HSE06 run on BeAg2SnS4 [I-4] finished: formation enthalpy = -0.53 eV atom⁻¹
HSE06 run on ScAg3As2O7N [P1], middle pair (remark: doubtful: the reference from which the result counts may be unsound) finished: pairwise interaction energy ΔE_int (positive = repulsive) = 0.005 eV
MACE-MPA-0 (machine-learned potential) run on BaCuSbSe3 [P21/m], (010) face, 6.2 Å film finished: surface energy per unit area = 0.38 J m⁻²
PBEsol run on RuRhAl12 [Amm2], neutral point defect V_Al (next to 9 Al, 1 Rh and 1 Ru), 28-atom cell finished: average displacement of first-nearest-neighbor atoms away from the defect site = -0.119 Å, largest displacement magnitude among host-lattice atoms = 0.362 Å
PBEsol run on MnIn2S2Se2 [C2] finished: largest single-site spin moment (m_max) = 4.102 μB
HSE06 run on SnGeTe3 [P-31m], sheet, 2 layers finished: electronic DOS in a window of about ±0.2 eV centered on the Fermi energy = 0.368 states/eV per atom
HSE06 run on Pd6Al5 [C2/m], Cd substituting for Pd (13-fold site), 1 in 18 (remark: doubtful: a label or description may not fit the structure that was computed) finished: electronic DOS in a window of about ±0.4 eV centered on the Fermi energy = 0.306 states/eV per atom
HSE06 run on RhCoZnGa [F-43m] finished: electronic DOS in a window of about ±0.4 eV centered on the Fermi energy = 0.295 states/eV per atom
mBEEF run on HfWO5 [Cc], point defect Ta_W, 1 in 4 (remark: doubtful: it includes the strain energy of another functional's geometry) finished: substitutional energy = -0.76 eV
WC run on CaF2 [Pnma], point defect Pb_Ca, 1 in 8 finished: computed max. energy gap near EF = 5.800 eV, computed HOMO-LUMO gap = 5.800 eV [observed: undoped CaF2 (Fm-3m): band gap = 11.8 eV]
HSE12 run on CsAuF6 [R-3m], (11-20) face, 4.0 Å film finished: computed bandgap energy = 5.29 eV
PBEsol run on Mg3Ir2RhGa3 [P-62m], (10-10) face, 6.3 Å film finished: work function = 4.31 eV
r2SCAN run on ScZrIn [P63/mmc], (10-10) face, 17.3 Å film finished: avg. NN distance rNN = 2.889 Å, slab thickness between the outermost nuclei = 16.02 Å, shortest interatomic distance d_min = 2.854 Å
PBEsol run on Cu9Sn2Sb [C2/m], Zn substituting for Cu (site 1 of 4), 1 in 36 finished: substitutional energy = 0.22 eV
PET-OMat-S (machine-learned potential) run on La6IrCo [R-3] finished: lowest optical phonon frequency at Γ (imaginary shown as negative) = 36.35 cm⁻¹
r2SCAN run on MgCd2S2Te [P3m1], (11-20) face, 4.2 Å film finished: valence band maximum below the vacuum level = 6.22 eV